Within DFT-PBEsol, the (110) surface of Ir2Co3 (I4/mmm) (3.7 Å film) is found to have an E<sub>surf</sub> of 3.08 J/m².
The (110) face of Rh<sub>3</sub>Ni (Pmmm) (8.6 Å slab) was studied in PET-OMat-S (machine-learned potential), where its E<sub>surf</sub> equals 1.95 J/m².
The (110) face of Y<sub>5</sub>Ru<sub>4</sub>Ni (P4/mmm) (4.8 Å slab) was studied in OFR2 (remark: doubtful: it includes the strain energy of another functional's geometry), where its E<sub>surf</sub> equals 1.37 J/m².
The (100) face of Ca<sub>2</sub>ZnN<sub>2</sub> (I4/mmm) (7.1 Å slab) was studied in DFT (LDA), where its E<sub>surf</sub> equals 1.47 J/m².
The (11-20) face of Mg<sub>6</sub>Pd<sub>2</sub>Zn (P-3m1) (9.2 Å slab) was studied in HISS (remark: doubtful: it includes the strain energy of another functional's geometry), where its E<sub>surf</sub> equals 0.87 J/m².
The (101) surface of Lu2BiO2 (I4/mmm) (10.9 Å film) was studied in DFT-PBEsol, where its E<sub>surf</sub> equals 1.02 J/m².
The (10-11) surface of Fe4Ni (R-3m) (6.3 Å film) was studied in DFT-PBEsol, where its E<sub>surf</sub> equals 3.07 J/m².
The (010) face of Bi<sub>2</sub>InS<sub>4</sub>Cl (C2/m) (5.8 Å slab) was studied in DFT (LDA) (remark: doubtful: it includes the strain energy of another functional's geometry), where its E<sub>surf</sub> equals 0.77 J/m².